DFT results

MgZnSe$_{2}$ [P$\bar{4}$m2, #115], indium substituting for magnesium (In$_{Mg}$), alloy with ordered site occupancies / DD-RSH-CAM / nearest-neighbour distance d$_{NN}$ of In (neighbour: Se), charge +1 2.56 angstrom / off-center distance of the In dopant, charge state +1 0.00 angstrom / nearest-neighbour distance d$_{NN}$ of In (neighbour: Se), charge -1 2.73 angstrom / off-center distance of the In dopant, charge state -1 1.21 angstrom